Calculated properties

According to r2SCAN meta-GGA, RuAu3 (Pm-3m, cubic) (remark: without LO-TO splitting) has an ω_max(Γ) of 164 cm-1.